First-principles data

Task: estimate the r2SCAN result for a (001) slab of Pd2Au4In3 (around 8 Å in thickness, indices relative to the ordered structure's axes).
Answer: workfunction 4.64 eV